Computed values

Within HISS, interstitial H near the interface of HfO2 on GaN(0001) (0.1 Å into the GaN from interface 2, the N face, (000-1), of GaN against HfO2, bonded to 1 N at charge +1, bonded to 2 Hf at charge -1) (remark: one site in one model; the same calculation in HSE06 missed its lab check) is found to have a +1/-1 trap level above the GaN valence band edge of 3.37 eV.
the reaction HCOOH* → CHOH* + O* on Ir(111) precovered with 1.9 (MeCp) per nm² (1.61 nm² cell) was studied in r2SCAN+rVV10//rev-vdW-DF2 (remark: the same calculation in rev-vdW-DF2 missed its lab check on clean surfaces' barriers; any barrier to entering the layer is left out), where its transition-state level on the energy profile, with the gas-phase reactant as zero equals -0.08 eV.
Within HSE06, V_O with 2 added H near the a-ZrO2/a-SiO2 interface (within non-crystalline ZrO2, 0.3 Å from interface no. 1) (remark: one site in one model; this method missed its lab check) is found to have an isotropic Zr-91 hyperfine coupling constant of the atom with the largest spin density, charge state +1 of 34.3 MHz.
Within harmonic transition-state theory on r2SCAN+rVV10//rev-vdW-DF2, I transfer from adsorbed SiBrI3 to the Mo/Si-terminated tetragonal MoSi2(110) surface to give SiBrI2* and I* (remark: the same calculation in rev-vdW-DF2 missed its lab check on barriers; the barrier may be too low, as DFT didn't follow the whole path) is found to have a log10 kf(200 °C) in s⁻¹ of 9.0, a log10 kf(300 °C) in s⁻¹ of 9.6, a log10 kf(400 °C) in s⁻¹ of 10.1, a log10 of the reverse rate coefficient in s⁻¹ per surface site at 300 °C, for unit coverages of the reacting species of 1.8 and a log₁₀ of the surface reaction probability per collision from the gas phase at 300 °C of 0.0.